Calculated properties

Compound, Symmetry, Method, Result
monoclinic Ga₃Mn₄Zn, "C2, no. 5", r2SCAN meta-GGA, crystallographic density Dx 7.09 g/cm3; decomposition energy (negative if stable) 150 meV per atom; cohesive energy per atom 2.92 eV per atom; Fermi-level density of states 0.54 per eV per atom
PtAu2ZrO5, P-1, r2SCAN meta-GGA, ΔHf -1.39 eV per atom
Ca5LaCo6N6, P-4m2, r2SCAN meta-GGA, maximum local magnetic moment 1.41 Bohr magnetons; saturation magnetic polarisation Js 0.00 T; magnitude of the spin polarisation of the Fermi-level density of states 0.00 %; energy of the lowest non-ferromagnetic order relative to the ferromagnetic state -168 meV per magnetic atom
layered LiVO2, R-3m, r2SCAN+U, bulk modulus B 129 GPa